Mg4RhNi [No. 97], (100) facet, 9.3 Å slab
functional: hybrid DFT (HSE06)
calculated bandgap energy: 0.00 eV